Calculated properties

## Ga2InHg3Te3I3 (P31m, no. 157)
MACE-MPA-0+D3(BJ) (machine-learned potential) results
E_form: -0.41 eV per atom

## (110) copper(II) metavanadate surface (P-1, no. 2), 9.6 Å film
HSE06 results
net spin moment: 0.11 μB/atom

## Cu2CaO3 (Pmmn, no. 59), Zr incorporated on the Ca sublattice, 1 in 8
r2SCAN-L results
average DOS within approximately ±0.4 eV of the Fermi level: 0.316 states/eV per atom

## Co3YO6 (C2/m, no. 12), Mn incorporated on the Co sublattice (site 1 of 2), 1 in 9
r2SCAN+rVV10 results
remark: doubtful: the cell isn't fully relaxed
total spin magnetic moment of the cell: 10 Bohr magnetons
largest single-site spin moment (m_max): 2.777 Bohr magnetons

## Ga2CuAu2 (Fmm2, no. 42)
HSE06 results
average DOS within approximately ±0.4 eV of the Fermi level: 0.258 states/eV per atom

## AlGa2Ti4Ge5 (C2, no. 5)
HSE12 results
average DOS within approximately ±0.4 eV of the Fermi level: 0.329 states/eV per atom

## Zr2Hf3S8Te2 (P-3m1, no. 164), neutral Zr-on-Hf antisite (site 2 of 2), 45-atom cell
HSE06+D3(BJ) results
average DOS within approximately ±0.4 eV of the Fermi level: 0.185 states/eV per atom

## cubic double perovskite strontium aluminum niobate
DD-PBE0 results
theoretical largest E_g near the Fermi energy: 4.919 eV
theoretical E_LUMO − E_HOMO: 4.919 eV

## Rh3In4 (R-3m), (0001) surface, 7.2 Å film
MVS results
work function φ: 4.07 eV

## In7As5Sb2 (Immm, no. 71), neutral In vacancy (site 3 of 4), 28-atom cell
HSE06 results
average DOS within approximately ±0.4 eV of the Fermi level: 0.508 states/eV per atom

## Hf2ZnN (R-3m), (11-20) surface, 8.0 Å film
r2SCAN results
⟨d_NN⟩: 2.310 Å
film thickness measured between the outermost atomic centers: 6.342 Å
closest atom–atom distance: 2.077 Å

## (11-20) AlTi2C surface (R3m, no. 160), 6.1 Å film
r2SCAN+D3(BJ)-ATM results
work function φ: 3.14 eV